r²SCAN gives B on the Ge site (B_{Ge}) in zinc-blende SiGe (-1 charge state in the ordered alloy) (remark: such values missed their lab check; one k-point can split like atoms by about 0.3 eV) an initial-state Ge 2p core-level binding-energy shift relative to the perfect crystal, averaged over 11 atoms 3.8 Å from the defect center of -0.26 eV.
RPBE ΔSCF on r2SCAN+rVV10 geometries gives a C atom (in C11H24N3Zr, which has no bond to the surface; bonded to 3 H and N; C-N 1.45 Å; one of 5 alike) of reacted ZrCp(NMe2)3 (turned into C11H24N3Zr (with H from the slab, with no bond to the surface)) on Ru(0001) with 1 ML of H in fcc sites (surface coverage 0.99 nm⁻²) (remark: its lab check passed, but had no case like this; other products may be lower; the hole is probably overscreened in this small cell; a charge-transfer final state, so the main line may lie higher) a C 1s core-level binding energy relative to EF (calibrated against one experimental peak) of 286.58 eV.
HSE06 gives an O vacancy with one H inside, in amorphous InGaO (cation ratio In:Ga = 1:2) (mean of 5 sites, each with 3 Ga nearest neighbours) (remark: a learned potential made the glass; not checked against measurements; leaves out levels buried in the valence band; some of its traps are shallow in r2SCAN, and may ionise in a larger cell) an occupied Kohn-Sham defect level with respect to the conduction band edge, charge -1 of -1.21 eV.
r2SCAN+rVV10 gives SiH(NMe2)3 adsorbed on bare CoSi2(111), ending in a Si-Co-Si trilayer (adsorbed as the whole molecule, 0.91 per square nanometre) (remark: at best metastable, as a reacted form is lower in r2SCAN+rVV10) a net QTAIM charge of the adsorbate of -0.10 e and a work function change upon adsorption of -2.48 eV.
PBEsol + transition-state theory with r2SCAN vibrations gives RuSi in Pm3̄m (off-stoichiometric, +0.2 at.% Ru) (remark: the same calculation in r2SCAN missed its lab check on diffusion in compounds; a lower path may exist) a -d ln D/d(1/kBT) at 300 °C, D being the net-transport (not tracer) diffusivity of Ru of 4.31 eV, a lg D of Ru at 100 °C, mass-transport diffusivity rather than tracer diffusivity, D in cm² s⁻¹ of -57.2, a lg D of Ru at 300 °C, mass-transport diffusivity rather than tracer diffusivity, D in cm² s⁻¹ of -36.9 and a lg D of Ru at 400 °C, mass-transport diffusivity rather than tracer diffusivity, D in cm² s⁻¹ of -31.3.
r2SCAN on HSE06 geometries gives Sn on In's site next to a vacancy of In in InGaZnO4 in P2/m (Ga and Zn ordered in rows, charge -1, spin 1/2, on the In site with 6 O at a mean 2.19 Å and the In site with 6 O at a mean 2.19 Å, about C1 symmetry, nucleus: Ga with 5 O at 1.87 to 2.16 Å, 4.8 Å from the atom with the most spin) (remark: the isotropic part lacks core polarization; in a test radical the isotropic part was over 25% off the all-electron value) an isotropic hf interaction constant a of ⁶⁹Ga of -7.62 MHz and an axial hyperfine coupling constant b of ⁶⁹Ga (with A∥ = a + 2b) of 0.31 MHz.
ωB97M-V//ωB97X-D3(BJ) predicts that electron-impact ion-pair formation from gas-phase Ru(NH₂)₃ yielding Ru(NH₂)₂⁺ and NH₂⁻ (remark: not checked against measurements) has a thermochemical threshold at 0 K of 9.91 eV.
HSE06 ΔSCF on r2SCAN+rVV10 geometries predicts that a surface Hf atom (bonded to 6 O, and to N of the adsorbate; 1.8 Å below the adsorbate-free surface's top heavy atom; one of 2 alike) beside the adsorbed product of the step O-H* + HfCp(NMe2)3 → O-Hf(NMe2)3* + CpH on surface-hydroxylated m-HfO₂(1̄11) (2.3 OH_t and 2.3 OH_br per nm²) (surface coverage 0.76 nm⁻²) (remark: its lab check passed, but had no case like this; its calibration, in a metal, may not carry over; the product may have lower forms; less sure for a transition metal in a compound) has a BE(Hf 4f7/2) relative to E_vac of the surface prior to adsorption (single-line experimental calibration) of 21.31 eV.
r2SCAN+rVV10 gives an In monomer on Cu(111) an adatom–Cu bond length (shortest) at the lowest-barrier diffusion transition state of 2.63 Å, a height above the topmost atom of the clean surface at the saddle point of the lowest-barrier hop of 2.25 Å, a Bader charge at the transition state of the lowest-barrier hop of 0.41 e and an abs(μ_spin) on the adatom (Hirshfeld, easiest-hop saddle) of 0.00 μB.
r2SCAN-D4//ωB97X-D3(BJ) predicts that the dissociative attachment of a free electron to PbCl₃ (gas phase, products PbCl₂⁻ and Cl) (remark: not checked against measurements) has a thermochemical threshold at 0 K of -0.52 eV.
r2SCAN on r2SCAN+rVV10 geometries gives a Cl atom (in Cl3H2HfO3Zr; bonded to Hf; accepting an H bond from O; one of 3 alike) of the adsorbed product of the step Zr-O-H* + HfCl4 → Zr-O-HfCl3* + HCl (earlier: ZrCl4 binds at O-H and loses Cl as HCl, then H2O replaces the grafted group's Cl with OH, releasing HCl (three times)) on hydroxylated α-cristobalite SiO₂(101) (single silanols, 4.9 OH/nm²) (surface coverage 0.61 nm⁻²) (remark: the product may have lower forms) a Bader charge on Cl in the ground state of -0.67 e, a Bader charge on core-ionised Cl, counting the hole's positive charge of 0.07 e, a Bader electrons gained by the adsorbate upon core-hole creation (overestimates the charge transfer) of 0.08 and a range (max − min) of Cl 2p3/2 shifts over like atoms in the initial-state approximation of 0.28 eV.
r²SCAN gives N on the O site (N_{O}) in anatase (TiO₂) (defect charge of -1) a q_Bader(O) for one atom 4.0 Å from the defect center of -1.16 e and an avg. Bader charge (2 Ti sites, 4.3 Å from defect center) of 2.32 e.
r2SCAN-D4//ωB97X-D3(BJ) predicts that the gas-phase dissociative electron attachment e⁻ + Mo(acac)2 → Mo(acac)⁻ + acac (acac: acetylacetonato) (remark: not checked against measurements; a ground state's spin is unsure) has a thermochemical threshold at 0 K of 4.47 eV.
HISS gives F_i in a-In-Ga-Zn-O (In:Ga:Zn = 1:1:4) (fluoride site in the -1 state, F bound to 2 Zn (1.93, 2.15 Å), EF at the CB edge, ref. ½F₂) (remark: a learned potential made the glass; not checked against measurements; one site in one model) a formation energy in charge state -1 of -3.66 eV.
HSE06 gives an In atom (bonded to 5 O at 2.10 to 2.25 Å; 0.7 Å into the amorphous In3GaZn2O8 from the interface) in a stack of amorphous In₃GaZn₂O₈ with an amorphous Al₂O₃ overlayer (remark: one small model of the interface) a ground-state IAO charge of In of 1.23 e.
HSE06 (partly with r2SCAN force constants) + T-matrix and Boltzmann transport predicts that Cd on Si's site in 3C-SiC in F-43m (charge +1, 3 unpaired electrons, no free-carrier scattering, 1e20 defects/cm³) (remark: the same calculation in r2SCAN missed its lab check on dopants that give free carriers; the defect's scattering is probably a little low; leaves out scattering by the defect's spin or reorientation; may not be converged in the phonon mesh; from a small supercell, whose images affect the defect strongly) has a lattice thermal conductivity (LTC) at T = 200 K of 249 W/mK, a lattice thermal conductivity (LTC) at T = 400 K of 164 W/mK and a lattice thermal conductivity (LTC) at T = 600 K of 123 W/mK.
r2SCAN+rVV10 gives wurtzite-type GaN with magnesium substituted on 12.5% and germanium on 12.5% of the cation sites (fully relaxed Ga₃₆Mg₆Ge₆N₄₈ supercell, one special quasi-random structure) a crystal volume per cation-sublattice site of 22.87 Å³, an axial ratio of 1.623 and a mean internal coordinate u of 0.3777.
HSE06-D3(BJ)//r2SCAN+rVV10 gives the reaction N-H* + Hf(NO3)4 → N-Hf(NO3)3* + HNO3 on β-Si3N4(0001) with 6.0 OH and 6.0 NH per nm² (1.50 nm² cell) (remark: r2SCAN+rVV10 missed its lab check on barriers; includes a surface proton's move; other bonds change too; the slab has a lower form) a ΔE‡ (from the adsorbed state) of 2.38 eV.
r2SCAN+rVV10 predicts that a free-standing (101) film of 8 cation layers cut from polar orthorhombic (Pca21) ZrO2 (polar axis c, with 1 × (3 O replaced by 2 N) on each face per 37 Å² cell, faces named by its polarization as cut) (remark: not checked against measurements; the film left that phase as it relaxed, and what it became depends on the search) has a cation interlayer relaxation Δd_7,8 vs. bulk (counted from the P+ surface) of -24.0 %.
r2SCAN+rVV10 gives the reaction O(surface) + F2(g) → 2 F(surface) + 1/2 O2(g) on F-substituted a-Al₂O₃ (initially bare, 0.9 O nm⁻² replaced, 2 F for each) (1.11 nm² surface cell) (remark: not checked against measurements; a rebuilt layer, which a real surface needn't reach; one patch of a glass that a learned potential made; the slab may be too thin) an avg. reaction energy, zero to current coverage of -6.39 eV.
HSE06 on r2SCAN geometries gives an O atom (bonded to 1 In and 2 Ga at 1.85 to 2.10 Å) in amorphous In-Ga oxide (In:Ga = 1:5) (defect-free, quenched sample 2) (remark: such values missed their lab check; a learned potential made the glass) an electric quadrupole coupling constant C_Q of the O-17 nucleus of 4.93 MHz.
HSE06 ΔSCF on r2SCAN geometries predicts that the Cu–vacancy complex (Cu_{Zn}–V_{O}) in wurtzite ZnO in P6₃mc (charge -1, atom: O with 3 Zn at 1.95 Å and 1 Cu at 2.16 Å, 2.2 Å from the defect) (remark: such values missed their lab check) has an EB(O 1s) − EB(O 1s, perfect crystal) of -0.99 eV.
HISS predicts that Li on the In site (Li_{In}) in cubic InP in F4̄3m (net spin moment: 0 μB for charge 0, 1 μB for charge -1) (remark: such values missed their lab check) has a lattice relaxation energy in charge state -1, starting from the relaxed structure of charge state 0 of 1.99 eV.
r2SCAN+rVV10 predicts that pseudomorphic Ru on Pd(110) (remark: this method missed its lab check on wetting; the program warned about an electronic state; the slab's magnetism may be an artefact) has an energy change per atom on transferring metal from its unstrained bulk to monolayer 1 (negative when it wets) of 1.07 eV, a per-atom energy of added monolayer 2 with the unstrained bulk metal as zero of 0.24 eV, a per-atom energy of added monolayer 3 with the unstrained bulk metal as zero of 0.16 eV, a change in surface free energy from the first ML at 0 K, with the metal chemical potential set to the bulk metal of 1.60 J/m^2 and a −E_ads per atom for the first monolayer, relative to free atoms (positive = bound) of 5.60 eV.